DFT results

Compound; Space group; System; Method; Formation energy [eV]
tin silicide (SnSi7); P3m1; V_Sn⁰, 32-atom simulation cell, Sn-rich chemical potentials; GGA-PBEsol; 1.83
magnesium cadmium selenide (MgCdSe2); I-42d; V_Mg⁰, supercell size: 32 atoms, reference: pure elements; MACE-MPA-0 (machine-learned potential); 3.33
Ti2CN; R-3m; V_N⁰, supercell size: 28 atoms, reference: pure elements; GGA-PBE; 2.31
gallium aluminum antimonide (GaAl5Sb6); Pm; Al_Sb⁰ (site 6 of 6), supercell size: 24 atoms, reference: pure elements; MACE-MPA-0+D3(BJ) (machine-learned potential); 1.80